r²SCAN+rVV10 predicts that one Mg adatom at the triangular-microfaceted B step of the Ag(111) surface (remark: this method missed its lab check on metal adatoms) has an E_ad at the lower side of the step edge (isolated-atom reference, negative = stable) of -2.230 eV.